First-principles data

an O vacancy near the interface of amorphous Hf0.5Zr0.5O2 on amorphous SiO2 (5.4 Å into the amorphous SiO2 from interface 1, total charge 0, reaction: Si-Si + H2 → Si-H + H-Si) was studied in HISS + transition-state theory with a kT/h prefactor (remark: one path at one site in one model; the products have a lower arrangement; not checked against measurements), where its log10 of the zero-point-corrected reverse rate per second (at 125 °C) equals -9.5 and its log10 of the zero-point-corrected reverse rate per second (at 400 °C) equals -0.1. Within HISS + transition-state theory with a kT/h prefactor, a dangling bond on a Ge atom back-bonded to two Ge and one Si, near the interface between SiO<sub>2</sub> and unstrained Si<sub>0.25</sub>Ge<sub>0.75</sub>(001) (0.5 Å into the Si0.25Ge0.75 from interface 2, total charge +1, reaction: Ge-H → bare Ge + H in a nearby bond) (remark: one path at one site in one model; the products have a lower arrangement; the same calculation in HSE06 missed its lab check) is found to have a log10 of the zero-point-corrected reverse rate per second (at 125 °C) of 4.0 and a log10 of the zero-point-corrected reverse rate per second (at 400 °C) of 7.9. DB_In (back bonds to 2 As + 1 O) near the HfO<sub>2</sub>/InAs interface on the In-terminated (001) face of InAs (0.3 Å into the InAs from interface 1, the upper cation-terminated (001) face of InAs against HfO2, total charge 0, reaction: In• + NH3 → In-NH2 + H) was studied in HSE06 + transition-state theory with a kT/h prefactor (remark: one path at one site in one model; the released atom ends up bonded, not free; not checked against measurements), where its log10 of the zero-point-corrected reverse rate per second (at 125 °C) equals 1.8 and its log10 of the zero-point-corrected reverse rate per second (at 400 °C) equals 6.5. N-vacancy defect near the interface between Al<sub>2</sub>O<sub>3</sub> and Al<sub>0.25</sub>Ga<sub>0.75</sub>N(0001) (0.9 Å into the Al0.25Ga0.75N from interface 2, the N face, (000-1), of Al0.25Ga0.75N against Al2O3, total charge +2, reaction: H in the N vacancy → the vacancy + H on a nearby anion) was studied in HSE06 + transition-state theory with a kT/h prefactor (remark: one path at one site in one model; the products have a lower arrangement; not checked against measurements), where its log10 of the zero-point-corrected reverse rate per second (at 125 °C) equals 10.3 and its log10 of the zero-point-corrected reverse rate per second (at 400 °C) equals 11.6. an unsaturated bond on a Ga atom bonded to three As atoms, close to the interface of HfO<sub>2</sub> on GaAs(110) (1.0 Å into the GaAs from interface 2, the lower (110) face of GaAs against HfO2, total charge 0, reaction: Ga• + H2O → Ga-OH + H) was studied in r2SCAN+rVV10 + transition-state theory with a kT/h prefactor (remark: one path at one site in one model; the released atom ends up bonded, not free; not checked against measurements), where its log10 of the zero-point-corrected reverse rate per second (at 125 °C) equals 3.2 and its log10 of the zero-point-corrected reverse rate per second (at 400 °C) equals 7.4. Within r2SCAN+rVV10 + transition-state theory with a kT/h prefactor, Ge dangling-bond defect of the Ge_2O≡Ge type near the interface of Al<sub>2</sub>O<sub>3</sub> on Ge(001) (0.3 Å into the Ge from interface 2, the lower (001) face of Ge against Al2O3, total charge 0, reaction: Ge-H + HF → Ge-F + H2) (remark: one path at one site in one model; the products have a lower arrangement; not checked against measurements) is found to have a log10 of the zero-point-corrected reverse rate per second (at 125 °C) of 5.7 and a log10 of the zero-point-corrected reverse rate per second (at 400 °C) of 8.9. a Ga dangling bond with two As and one O back-bond near the Al<sub>2</sub>O<sub>3</sub>/cation-terminated In<sub>0.5</sub>Ga<sub>0.5</sub>As(001) interface (0.5 Å into the In0.5Ga0.5As from interface 2, the lower cation-terminated (001) face of In0.5Ga0.5As against Al2O3, total charge 0, reaction: Ga-H → bare Ga + H on a nearby anion) was studied in HSE06 + transition-state theory with a kT/h prefactor (remark: one path at one site in one model; the products have a lower arrangement; not checked against measurements), where its log10 of the zero-point-corrected reverse rate per second (at 125 °C) equals 10.6 and its log10 of the zero-point-corrected reverse rate per second (at 400 °C) equals 11.7.